Relaxed structures from a DFT study of these cases:
- MoO2Cl2 adsorbed on a full inhibitor layer of aniline (bound by aniline + OH* → C6H6N* + H2O; 4.6 per nm²) on hydroxylated monoclinic HfO2(-111), with 2.3 terminal OH and 2.3 bridging OH per nm²
- the reaction [C6H5N]H* + MoO2Cl2 → [C6H5N]MoOCl2(OH)* at a full inhibitor layer of aniline (bound by aniline + OH* → C6H6N* + H2O; 4.6 per nm²) on hydroxylated monoclinic HfO2(-111), with 2.3 terminal OH and 2.3 bridging OH per nm²
- the reaction MoO2Cl2 → MoO2Cl* + Cl* at a full inhibitor layer of aniline (bound by aniline + OH* → C6H6N* + H2O; 4.6 per nm²) on hydroxylated monoclinic HfO2(-111), with 2.3 terminal OH and 2.3 bridging OH per nm²
- MoO2Cl2 adsorbed on a full inhibitor layer of aniline (bound by aniline + OH* → C6H6N* + H2O; 4.6 per nm²), less one molecule per cell, on hydroxylated monoclinic HfO2(-111), with 2.3 terminal OH and 2.3 bridging OH per nm²
- the reaction MoO2Cl2 → MoO2Cl* + Cl* at a full inhibitor layer of aniline (bound by aniline + OH* → C6H6N* + H2O; 4.6 per nm²), less one molecule per cell, on hydroxylated monoclinic HfO2(-111), with 2.3 terminal OH and 2.3 bridging OH per nm²
- the reaction [C6H5N]H* + MoO2Cl2 → [C6H5N]MoOCl2(OH)* at a full inhibitor layer of aniline (bound by aniline + OH* → C6H6N* + H2O; 4.6 per nm²), less one molecule per cell, on hydroxylated monoclinic HfO2(-111), with 2.3 terminal OH and 2.3 bridging OH per nm²
- the reaction O-H* + MoO2Cl2 → O-MoO2Cl* + HCl at a full inhibitor layer of aniline (bound by aniline + OH* → C6H6N* + H2O; 4.6 per nm²), less one molecule per cell, on hydroxylated monoclinic HfO2(-111), with 2.3 terminal OH and 2.3 bridging OH per nm²

They can include metastable forms and reference structures, such as a clean host or a free molecule. Learned potentials proposed many of the starting structures, and made any amorphous part.

A slab (C36Cl2H42Hf36MoN6O74), relaxed in r2SCAN+rVV10 with the first 45 atoms held:
197
Lattice="11.8704 0 0 -4.9449 11.0328 0 0 0 32.5" pbc="T T F"
H 5.751 0.775 6.004
H 0.148 4.439 6
H 6.411 8.122 6.001
O 6.536 0.742 6.556
O 0.933 4.409 6.553
O 7.196 8.091 6.554
H 7.313 2.317 6.789
H 1.708 5.995 6.787
H -3.897 9.674 6.787
O 7.827 3.063 7.194
O 2.221 6.74 7.193
O -3.384 10.418 7.194
O 10.59 0.437 7.717
O 4.985 4.115 7.717
O -0.62 7.793 7.717
O 4.18 0.523 7.891
O -1.425 4.201 7.891
O 4.84 7.878 7.891
O 1.743 1.992 8.309
Hf 9.5 2.307 8.263
O 8.008 5.67 8.308
Hf 3.895 5.984 8.263
O 2.403 9.348 8.307
Hf -1.71 9.662 8.263
Hf 6.26 0.164 8.485
O 8.253 0.694 8.528
Hf 3.756 2.563 8.468
Hf 0.655 3.841 8.484
O 2.648 4.372 8.528
Hf -1.849 6.241 8.467
Hf 6.92 7.519 8.484
O -2.957 8.05 8.527
Hf 4.416 9.918 8.467
Hf 0.508 0.409 8.787
Hf 6.774 4.087 8.787
Hf 1.168 7.764 8.787
O 5.817 2.115 9.188
O 0.213 5.793 9.187
O 6.478 9.47 9.187
O -0.555 2.245 9.378
O 5.71 5.923 9.378
O 0.105 9.6 9.378
O 8.502 3.201 9.729
O 2.897 6.879 9.728
O -2.708 10.556 9.728
O 3.702 2.791 10.434
O -1.898 6.459 10.431
O 4.359 10.124 10.428
O 6.617 0.144 10.778
O 1.023 3.842 10.8
O 7.272 7.5 10.792
O 0.202 0.303 10.938
O 6.466 3.987 10.95
O 0.867 7.653 10.942
Hf 5.49 1.984 11.299
Hf -0.114 5.656 11.289
Hf 6.157 9.331 11.284
Hf -0.263 2.292 11.541
Hf 0.397 9.639 11.542
O 4.219 0.408 11.571
O -1.385 4.091 11.577
Hf 5.996 5.964 11.603
O 4.887 7.763 11.598
O 9.641 1.68 11.7
O 4.026 5.357 11.729
Hf 2.923 7.18 11.745
O -1.572 9.032 11.707
Hf -2.696 10.847 11.736
Hf 8.505 3.496 11.755
Hf 8.357 0.129 11.973
Hf 2.773 3.777 12.016
Hf -2.851 7.474 11.988
O 1.782 1.794 12.331
O 8.029 5.49 12.344
O 2.437 9.148 12.343
O 7.237 1.948 12.485
O 1.638 5.645 12.531
O -3.981 9.303 12.493
O -1.074 6.626 12.85
O 5.192 10.311 12.837
O 4.53 2.939 12.864
O -0.205 2.64 13.568
O 0.442 10.01 13.565
O 5.976 6.267 13.669
O 8.845 3.513 13.894
O 3.26 7.225 13.946
O -2.402 10.877 13.882
O 8.02 0.02 14.067
O 2.433 3.673 14.139
O -3.183 7.359 14.091
Hf 1.491 1.65 14.464
Hf 7.752 5.361 14.482
Hf 2.147 9.068 14.48
Hf 1.979 5.701 14.717
O 0.23 0.109 14.833
Hf 7.615 1.943 14.825
O 6.531 3.77 14.774
O 0.059 5.072 14.844
Hf -1.128 6.882 14.81
O 0.897 7.5 14.849
Hf -3.584 9.33 14.789
Hf 5.16 10.614 14.779
O 5.648 1.386 14.871
Hf 4.531 3.169 14.877
O 6.312 8.759 14.932
Hf -1.246 3.49 15.027
Hf -0.607 10.827 15.034
Hf 5.011 7.235 15.198
O 9.718 1.568 15.332
O -1.502 8.895 15.309
O 3.261 1.609 15.533
O 3.909 5.229 15.508
O -2.308 5.317 15.501
O 3.927 9.107 15.498
N 0.388 2.587 16.277
N 6.915 6.393 16.295
N 1.023 10.083 16.275
H 1.251 3.123 16.395
H 7.283 7.346 16.35
H 1.657 10.896 16.372
H 1.431 4.569 16.748
N 7.607 1.451 16.93
O 5.124 3.766 16.941
H -0.161 7.264 16.871
N -3.516 9.386 16.912
H 7.844 3.934 16.969
N 1.817 5.488 16.981
H 8.592 1.308 17.136
H 5.722 10.031 17.096
H -2.58 9.107 17.184
H 4.911 1.648 17.441
C 0.139 2.169 17.632
Mo 3.795 4.665 17.626
C 7.173 5.876 17.61
Cl 4.228 7.11 17.63
H 3 9.094 17.618
C 0.951 9.575 17.614
C -0.231 6.611 17.737
H 1.965 1.07 17.816
O 2.775 3.325 17.81
H 10.153 3.265 17.808
C 7.688 4.603 17.803
C 0.867 5.803 18.029
C 6.237 9.891 18.038
H -1.076 10.199 17.992
C -4.271 9.57 18.054
C 6.926 1.375 18.154
C 2.101 9.09 18.21
C 1.109 1.466 18.347
C 5.549 1.553 18.307
C -0.972 2.651 18.318
H -2.153 7.327 18.359
C -0.19 9.717 18.4
C -1.282 6.744 18.629
H 6.517 7.623 18.652
C 6.951 6.648 18.752
C 7.961 4.131 19.073
H 4.423 10.103 19.139
H 8.719 0.924 19.239
H 8.344 3.136 19.176
C 5.486 9.918 19.202
C 7.653 1.099 19.326
C 0.922 5.201 19.288
C -3.692 9.363 19.32
H -2.643 9.112 19.366
C 2.112 8.66 19.529
C 4.968 1.612 19.566
H 3.902 1.792 19.635
H 1.727 4.534 19.551
C 1.029 1.357 19.724
C -1.084 2.479 19.693
C -0.167 9.348 19.737
Cl 4.307 4.865 19.839
C -1.204 6.165 19.886
C 7.213 6.17 20.026
H 3.022 8.248 19.953
H 9.941 2.896 20.222
C 7.716 4.894 20.201
C -0.082 5.422 20.217
H 1.825 0.863 20.265
C 0.971 8.789 20.301
C -0.07 1.859 20.405
H -1.036 9.518 20.36
C 6.071 9.671 20.438
C 7.436 9.411 20.483
C 7.072 1.132 20.58
H -2.007 6.307 20.594
C 5.72 1.429 20.716
H 6.987 6.801 20.877
H 7.91 4.492 21.19
H -0.001 4.963 21.195
H 0.969 8.482 21.34
H 5.472 9.688 21.34
H -3.943 9.227 21.433
H 7.684 0.934 21.454
H -0.137 1.766 21.482
H 5.257 1.485 21.694

A slab (C36Cl2H42Hf36MoN6O74), relaxed in r2SCAN+rVV10 with the first 45 atoms held:
197
Lattice="11.8704 0 0 -4.9449 11.0328 0 0 0 32.5" pbc="T T F"
H 5.751 0.775 6.004
H 0.148 4.439 6
H 6.411 8.122 6.001
O 6.536 0.742 6.556
O 0.933 4.409 6.553
O 7.196 8.091 6.554
H 7.313 2.317 6.789
H 1.708 5.995 6.787
H -3.897 9.674 6.787
O 7.827 3.063 7.194
O 2.221 6.74 7.193
O -3.384 10.418 7.194
O 10.59 0.437 7.717
O 4.985 4.115 7.717
O -0.62 7.793 7.717
O 4.18 0.523 7.891
O -1.425 4.201 7.891
O 4.84 7.878 7.891
O 1.743 1.992 8.309
Hf 9.5 2.307 8.263
O 8.008 5.67 8.308
Hf 3.895 5.984 8.263
O 2.403 9.348 8.307
Hf -1.71 9.662 8.263
Hf 6.26 0.164 8.485
O 8.253 0.694 8.528
Hf 3.756 2.563 8.468
Hf 0.655 3.841 8.484
O 2.648 4.372 8.528
Hf -1.849 6.241 8.467
Hf 6.92 7.519 8.484
O -2.957 8.05 8.527
Hf 4.416 9.918 8.467
Hf 0.508 0.409 8.787
Hf 6.774 4.087 8.787
Hf 1.168 7.764 8.787
O 5.817 2.115 9.188
O 0.213 5.793 9.187
O 6.478 9.47 9.187
O -0.555 2.245 9.378
O 5.71 5.923 9.378
O 0.105 9.6 9.378
O 8.502 3.201 9.729
O 2.897 6.879 9.728
O -2.708 10.556 9.728
O 3.702 2.773 10.428
O -1.902 6.466 10.436
O 4.368 10.138 10.432
O 6.613 0.149 10.792
O 1.009 3.827 10.777
O 7.288 7.521 10.799
O 0.205 0.293 10.945
O 6.468 3.979 10.938
O 0.859 7.662 10.95
Hf 5.498 1.976 11.284
Hf -0.12 5.662 11.307
Hf 6.148 9.335 11.291
Hf -0.265 2.283 11.54
Hf 6.004 5.968 11.533
O 4.227 0.409 11.594
O -1.388 4.085 11.579
O 4.875 7.771 11.582
Hf 0.389 9.642 11.6
O 9.635 1.676 11.708
Hf 8.511 3.49 11.744
O 4.032 5.36 11.699
Hf 2.896 7.174 11.75
O -1.581 9.033 11.724
Hf -2.681 10.859 11.748
Hf 8.357 0.119 11.995
Hf 2.749 3.806 11.973
Hf -2.823 7.447 12.014
O 1.774 1.8 12.326
O 8.05 5.47 12.331
O 2.423 9.168 12.337
O 7.225 1.95 12.504
O 1.623 5.622 12.493
O -3.965 9.314 12.541
O 4.534 2.957 12.839
O -1.072 6.616 12.885
O 5.191 10.308 12.851
O 6.064 6.322 13.546
O -0.223 2.645 13.564
O 0.369 9.931 13.663
O 8.801 3.52 13.895
O 3.187 7.187 13.89
O -2.346 10.924 13.927
O 8.024 0.006 14.1
O 2.409 3.685 14.067
O -3.168 7.339 14.135
Hf 1.501 1.708 14.476
Hf 7.753 5.353 14.479
Hf 2.121 9.027 14.478
Hf -3.641 9.347 14.698
O 0.25 0.13 14.831
Hf 7.614 1.97 14.813
Hf 4.504 3.251 14.776
Hf 1.991 5.618 14.821
O 6.317 8.748 14.838
Hf 5.125 10.56 14.815
O 5.65 1.397 14.924
O 6.498 3.802 14.889
O 0.028 5.065 14.9
Hf -1.104 6.847 14.922
O 0.897 7.447 14.886
Hf -1.269 3.467 15.027
Hf 5.001 7.167 14.986
Hf -0.61 10.907 15.203
O 9.692 1.55 15.347
O 4.131 5.245 15.265
O -1.71 8.973 15.446
O 3.265 1.748 15.531
O 3.95 8.989 15.458
O -2.355 5.28 15.561
N 6.652 6.346 16.23
N 0.389 2.683 16.251
N 1.309 10.003 16.309
H 1.02 3.489 16.401
H 7.231 7.169 16.423
H 1.711 10.938 16.423
H 6.36 10.867 16.657
N 7.596 1.9 16.949
H 3.103 4.918 16.943
N 2.104 5.095 16.893
H 2.536 7.623 16.884
O -0.786 7.513 17.006
N -3.715 9.039 17.049
H 4.904 2.352 17.126
H 8.561 1.784 17.24
O -1.314 10.607 17.204
H 8.202 4.56 17.494
C 6.442 5.766 17.528
C 6.074 10.208 17.47
C 0.118 2.212 17.576
Mo -1.94 8.701 17.62
C 1.515 9.385 17.595
H 1.898 1.049 17.744
C 2.196 8.177 17.745
H 9.142 0.122 17.812
H 10.186 3.385 17.77
H 4.709 6.973 17.914
C 7.069 9.311 17.911
H 3.872 0.119 17.966
H -0.349 5.715 17.978
C 6.798 1.908 18.076
C 5.415 2.146 18.057
C 7.369 4.9 18.092
C 1.647 4.944 18.206
C 4.941 10.478 18.21
C 1.021 1.411 18.267
C -1.009 2.677 18.255
C 5.404 6.24 18.322
C 0.388 5.33 18.668
H 0.597 10.941 18.733
H 3.541 4.171 18.814
C 1.103 9.998 18.776
Cl -2.602 6.864 18.915
C 2.45 7.639 18.992
H 3.573 2.163 19.148
H 2.978 6.709 19.058
C 4.646 2.036 19.212
C 2.552 4.444 19.155
C 6.894 8.802 19.21
C 7.36 1.625 19.338
H 8.422 1.428 19.391
C 7.304 4.589 19.442
C 4.765 9.915 19.463
C 0.814 1.107 19.607
C 10.663 2.383 19.594
H 7.622 8.139 19.639
C 5.317 5.896 19.666
Cl -1.823 9.636 19.76
H 8.089 3.996 19.886
C 0.096 5.286 20.025
C 5.771 9.109 19.963
C 1.322 9.441 20.03
H 3.872 10.124 20.036
H 1.535 0.495 20.131
H 9.831 2.827 20.125
C 6.277 5.077 20.235
C 2.005 8.25 20.153
C -0.298 1.59 20.276
H 4.522 6.304 20.277
C 5.228 1.762 20.443
H -0.876 5.624 20.359
C 6.605 1.577 20.492
C 2.256 4.388 20.503
H 0.944 9.959 20.902
C 1.019 4.83 20.956
H 5.686 8.682 20.955
H 2.187 7.794 21.119
H 3.004 4.012 21.195
H -0.442 1.373 21.327
H 4.616 1.679 21.333
H 6.236 4.833 21.29
H 7.095 1.356 21.435
H 0.771 4.806 22.011

A slab (C30Cl2H37Hf36MoN5O75), relaxed in r2SCAN+rVV10 with the first 45 atoms held:
186
Lattice="11.8704 0 0 -4.9449 11.0328 0 0 0 32.5" pbc="T T F"
H 5.751 0.775 6.004
H 0.148 4.439 6
H 6.411 8.122 6.001
O 6.536 0.742 6.556
O 0.933 4.409 6.553
O 7.196 8.091 6.554
H 7.313 2.317 6.789
H 1.708 5.995 6.787
H -3.897 9.674 6.787
O 7.827 3.063 7.194
O 2.221 6.74 7.193
O -3.384 10.418 7.194
O 10.59 0.437 7.717
O 4.985 4.115 7.717
O -0.62 7.793 7.717
O 4.18 0.523 7.891
O -1.425 4.201 7.891
O 4.84 7.878 7.891
O 1.743 1.992 8.309
Hf 9.5 2.307 8.263
O 8.008 5.67 8.308
Hf 3.895 5.984 8.263
O 2.403 9.348 8.307
Hf -1.71 9.662 8.263
Hf 6.26 0.164 8.485
O 8.253 0.694 8.528
Hf 3.756 2.563 8.468
Hf 0.655 3.841 8.484
O 2.648 4.372 8.528
Hf -1.849 6.241 8.467
Hf 6.92 7.519 8.484
O -2.957 8.05 8.527
Hf 4.416 9.918 8.467
Hf 0.508 0.409 8.787
Hf 6.774 4.087 8.787
Hf 1.168 7.764 8.787
O 5.817 2.115 9.188
O 0.213 5.793 9.187
O 6.478 9.47 9.187
O -0.555 2.245 9.378
O 5.71 5.923 9.378
O 0.105 9.6 9.378
O 8.502 3.201 9.729
O 2.897 6.879 9.728
O -2.708 10.556 9.728
O 3.707 2.782 10.433
O -1.903 6.456 10.434
O 4.365 10.14 10.436
O 6.622 0.153 10.791
O 1.011 3.829 10.795
O 7.277 7.51 10.78
O 0.202 0.303 10.949
O 6.467 3.98 10.939
O 0.862 7.652 10.94
Hf 5.493 1.976 11.291
Hf -0.114 5.657 11.295
Hf 6.153 9.337 11.295
Hf 6.001 5.965 11.538
Hf 0.398 9.637 11.548
O 4.224 0.408 11.591
Hf -0.271 2.289 11.587
O -1.384 4.091 11.592
O 4.879 7.768 11.586
O 9.633 1.683 11.716
Hf 8.516 3.505 11.743
O 4.03 5.356 11.706
Hf 2.906 7.171 11.746
O -1.573 9.028 11.695
Hf -2.698 10.834 11.741
Hf 8.366 0.114 12.001
Hf 2.757 3.797 11.989
Hf -2.853 7.475 11.996
O 1.792 1.788 12.328
O 8.028 5.487 12.332
O 2.432 9.146 12.333
O 7.242 1.963 12.5
O 1.628 5.628 12.511
O -3.977 9.301 12.501
O 4.536 2.959 12.854
O -1.069 6.641 12.862
O 5.195 10.308 12.869
O -0.216 2.62 13.614
O 6.028 6.31 13.572
O 0.423 9.955 13.581
O 8.824 3.59 13.911
O 3.2 7.207 13.908
O -2.391 10.867 13.899
O 2.424 3.659 14.096
O -3.19 7.36 14.101
O 3.051 11 14.097
Hf 1.509 1.657 14.432
Hf 7.737 5.375 14.486
Hf 2.149 9.033 14.483
O 5.649 1.387 14.839
Hf 7.617 1.971 14.755
Hf 4.498 3.202 14.814
Hf 2.004 5.621 14.795
Hf -1.11 6.894 14.825
Hf -3.599 9.306 14.838
Hf 5.164 10.587 14.83
O 0.257 0.114 14.91
O 6.497 3.801 14.897
O 0.027 5.058 14.872
O 0.91 7.46 14.94
O 6.312 8.744 14.877
Hf 5.004 7.161 15.029
Hf -0.591 10.84 15.043
O 9.684 1.565 15.142
Hf -1.317 3.527 15.12
O 4.07 5.228 15.351
O -1.501 8.911 15.361
O 3.269 1.646 15.526
O -2.363 5.379 15.531
O 3.933 9.011 15.543
O 0.571 2.619 16.187
N 6.645 6.372 16.281
N 1.085 10.055 16.277
H 7.263 7.179 16.449
H 1.671 10.889 16.423
H 1.114 3.401 16.46
N 7.636 1.719 16.864
N 1.892 5.239 16.916
H -0.127 6.981 16.977
N -3.61 8.994 16.961
H 5.394 3.154 17.08
O 10.765 0.55 17.246
H 8.539 1.38 17.173
H -2.631 8.898 17.216
H 5.555 9.069 17.228
O 10.362 3.245 17.296
H 2.768 4.92 17.32
H 2.86 8.428 17.452
H 8.466 4.907 17.608
C 6.499 5.762 17.573
C 0.98 9.444 17.571
C -0.181 6.219 17.75
C 6.768 1.749 17.938
C 5.555 2.449 17.893
C 0.92 5.361 17.895
H 4.502 6.517 17.877
Mo -0.54 1.947 17.996
C 1.999 8.635 18.075
C 7.514 9.041 18.129
H -0.88 10.421 18.056
C 7.552 5.07 18.166
C 6.112 9.102 18.153
C 5.329 5.959 18.313
C -0.104 9.738 18.401
Cl 1.602 1.354 18.612
H -2.023 6.951 18.551
C -1.182 6.285 18.703
H 3.765 3.013 18.896
C 4.678 2.437 18.962
C 7.077 1.079 19.137
C 1.001 4.632 19.1
H 8.012 0.531 19.2
H 1.88 4.026 19.284
C 5.414 9.211 19.349
H 4.334 9.287 19.319
C 1.941 8.142 19.373
H -2.628 8.947 19.39
C -3.707 9.018 19.378
C 7.449 4.615 19.476
C 5.233 5.518 19.624
H 2.746 7.514 19.74
C -0.143 9.269 19.707
H 8.276 4.065 19.91
C -1.1 5.54 19.873
C 4.983 1.746 20.127
Cl 10.456 1.748 20.064
C 0.019 4.743 20.079
C 6.208 1.091 20.213
C 6.3 4.851 20.216
H 4.325 5.701 20.189
C 0.875 8.463 20.199
H -0.956 9.568 20.357
H -1.877 5.614 20.623
C 7.466 9.104 20.569
C 6.077 9.218 20.567
H 4.292 1.745 20.961
H 0.133 4.191 21.004
H 6.478 0.558 21.117
H 6.222 4.496 21.236
H 0.835 8.091 21.216
H -3.859 9.091 21.506
H 5.526 9.303 21.496

A slab (C30H37Hf36N5O73), relaxed in r2SCAN+rVV10 with the first 45 atoms held:
181
Lattice="11.8704 0 0 -4.9449 11.0328 0 0 0 30" pbc="T T F"
H 5.751 0.775 6.004
H 0.148 4.439 6
H 6.411 8.122 6.001
O 6.536 0.742 6.556
O 0.933 4.409 6.553
O 7.196 8.091 6.554
H 7.313 2.317 6.789
H 1.708 5.995 6.787
H -3.897 9.674 6.787
O 7.827 3.063 7.194
O 2.221 6.74 7.193
O -3.384 10.418 7.194
O 10.59 0.437 7.717
O 4.985 4.115 7.717
O -0.62 7.793 7.717
O 4.18 0.523 7.891
O -1.425 4.201 7.891
O 4.84 7.878 7.891
O 1.743 1.992 8.309
Hf 9.5 2.307 8.263
O 8.008 5.67 8.308
Hf 3.895 5.984 8.263
O 2.403 9.348 8.307
Hf -1.71 9.662 8.263
Hf 6.26 0.164 8.485
O 8.253 0.694 8.528
Hf 3.756 2.563 8.468
Hf 0.655 3.841 8.484
O 2.648 4.372 8.528
Hf -1.849 6.241 8.467
Hf 6.92 7.519 8.484
O -2.957 8.05 8.527
Hf 4.416 9.918 8.467
Hf 0.508 0.409 8.787
Hf 6.774 4.087 8.787
Hf 1.168 7.764 8.787
O 5.817 2.115 9.188
O 0.213 5.793 9.187
O 6.478 9.47 9.187
O -0.555 2.245 9.378
O 5.71 5.923 9.378
O 0.105 9.6 9.378
O 8.502 3.201 9.729
O 2.897 6.879 9.728
O -2.708 10.556 9.728
O 3.708 2.783 10.431
O -1.9 6.469 10.435
O 4.363 10.144 10.437
O 6.624 0.152 10.79
O 1.011 3.831 10.779
O 7.28 7.504 10.789
O 0.201 0.3 10.943
O 6.472 3.979 10.943
O 0.864 7.661 10.942
Hf 5.501 1.976 11.29
Hf -0.115 5.656 11.291
Hf 6.146 9.337 11.299
Hf -0.268 2.285 11.542
Hf 6.005 5.963 11.546
O 4.223 0.413 11.58
O -1.389 4.089 11.573
O 4.88 7.766 11.586
Hf 0.398 9.644 11.554
O 9.637 1.674 11.715
O 4.033 5.362 11.708
Hf 2.904 7.178 11.748
O -1.57 9.033 11.718
Hf -2.695 10.85 11.743
Hf 8.512 3.489 11.753
Hf 8.361 0.116 12.017
Hf 2.755 3.806 11.98
Hf -2.849 7.469 12.002
O 1.773 1.803 12.328
O 8.046 5.469 12.349
O 2.43 9.159 12.35
O 7.235 1.951 12.514
O 1.626 5.633 12.492
O -3.968 9.304 12.495
O 4.541 2.965 12.847
O -1.072 6.628 12.867
O 5.175 10.288 12.876
O -0.245 2.646 13.563
O 6.052 6.315 13.572
O 0.436 9.994 13.59
O 8.828 3.53 13.922
O 3.198 7.217 13.901
O -2.366 10.906 13.894
O 8.034 0.002 14.139
O 2.425 3.68 14.079
O -3.185 7.346 14.12
Hf 1.493 1.702 14.456
Hf 7.758 5.361 14.498
Hf 2.145 9.037 14.499
O 0.237 0.134 14.77
Hf 7.619 1.972 14.849
Hf 4.502 3.233 14.795
Hf 2.017 5.637 14.807
Hf -1.103 6.881 14.829
Hf -3.568 9.344 14.772
O 5.654 1.399 14.868
O 6.505 3.806 14.93
O 0.045 5.075 14.879
O 0.902 7.476 14.935
O 6.33 8.76 14.885
Hf 5.166 10.566 14.852
Hf 5.013 7.183 15.019
Hf -1.245 3.48 15.055
Hf -0.593 10.851 15.054
O 4.103 5.239 15.305
O -1.5 8.903 15.326
O 9.704 1.568 15.39
O 3.257 1.685 15.536
O 3.928 8.994 15.546
O -2.343 5.323 15.559
O 0.406 2.605 16.109
N 6.651 6.394 16.284
N 1.077 10.059 16.297
H 7.244 7.205 16.481
H 1.685 10.869 16.47
H 0.919 3.204 16.671
H 11.281 0.17 16.902
N 1.995 5.355 16.911
N -3.582 9.373 16.896
N 7.572 1.799 16.984
H 4.92 2.25 17.001
H -0.164 6.899 17.133
H 8.524 1.656 17.301
H 2.874 4.987 17.26
H -2.767 8.927 17.303
C 6.399 5.779 17.557
H 2.908 8.624 17.633
C 0.924 9.429 17.578
C 6.213 10.405 17.633
H 8.358 4.938 17.749
H 4.387 6.55 17.709
C -0.145 6.063 17.831
C 7.28 9.505 17.83
C 1.019 5.279 17.887
H -1.069 10.187 17.884
C 5.34 2.001 17.961
C 6.715 1.753 18.073
C 7.399 5.084 18.232
C 5.169 5.965 18.191
C 1.973 8.726 18.17
H 9.25 0.058 18.303
C -0.26 9.592 18.301
C 5.135 10.428 18.508
H -2.018 6.575 18.719
C -1.144 5.937 18.781
H 3.415 2.041 18.876
C 4.474 1.873 19.036
C 1.149 4.402 18.982
C 7.258 8.729 19.003
H 2.057 3.813 19.069
H 8.08 8.045 19.194
C 7.178 1.41 19.36
H 8.24 1.255 19.516
C 7.178 4.612 19.52
C 4.939 5.468 19.466
C 1.837 8.203 19.45
C -0.393 9.072 19.581
C 5.103 9.617 19.633
C -1.018 5.036 19.833
C 0.148 4.283 19.932
H 3.974 5.623 19.936
H 2.667 7.663 19.892
C 6.195 8.79 19.888
H 7.969 4.078 20.032
C 5.951 4.797 20.142
H -1.315 9.233 20.13
C 0.658 8.373 20.163
C 4.948 1.501 20.286
H 4.251 9.64 20.3
C 6.314 1.28 20.434
H -1.796 4.953 20.58
H 0.281 3.593 20.759
H 6.206 8.16 20.77
H 4.273 1.382 21.123
H 5.778 4.407 21.137
H 0.555 7.96 21.159
H 6.716 0.999 21.402
